{"compound": "Ti2AlC", "space_group": "P63/mmc", "system": "In migration by the vacancy mechanism, on Al's site, paired with a vacancy of Al", "method": "r2SCAN", "Bader charge of In (in the lowest state) [e]": -1.13, "magnetic moment of In (in the lowest state) [μB]": 0, "relaxation volume (in the lowest state) [Å³]": 4.5, "shortest In-Ti distance (in the lowest state) [Å]": 2.87, "shortest In-Al distance (in the lowest state) [Å]": 3.09}
{"compound": "NbC", "space_group": "Fm-3m, #225", "system": "In dopant on a Nb site", "method": "r2SCAN", "Bader charge of In [e]": 1.49, "magnetic moment of In [μB]": 0, "relaxation volume [Å³]": 3.6, "shortest In-C distance [Å]": 2.31}
{"compound": "InP", "system": "complex formed by a Mg dopant on an In site and a P antisite on the In site, charge +1, atom: In with 4 P at 2.54 to 2.67 Å, 4.1 Å from the defect", "method": "r2SCAN", "Bader charge of In (ground state) [e]": 0.82, "change in the Bader charge of In (from the perfect crystal) [e]": 0.00}
{"compound": "additional indium atom in the amorphous Ir45Ta55 matrix", "system": "relaxed from the largest voids, site-averaged", "method": "r2SCAN", "remark": "a learned potential made the glass", "Bader charge of In (at the easiest hop's saddle) [e]": 0.16, "Bader volume of In (at the easiest hop's saddle) [Å³]": 16.9, "magnetic moment of In (at the easiest hop's saddle) [μB]": 0, "distance from In to its nearest atom (at the easiest hop's saddle) [Å]": 2.60}